Calculated properties

One impact of a neutral 50 eV Ar atom on clean Si0.5Ge0.5(100)-p(2×2) surface with buckled dimers (incident at 55° from the normal, on a line that passes 1.65 Å from Ge at the top and 1.99 Å from Ge 1.5 Å below the top, slab at 0 K, at the moment of the greatest force on the projectile) was studied in RPBE on r2SCAN geometries (remark: not checked against measurements; one trajectory, not a mean), where its potential energy (relative to the slab at rest and the projectile far away) equals 11.41 eV.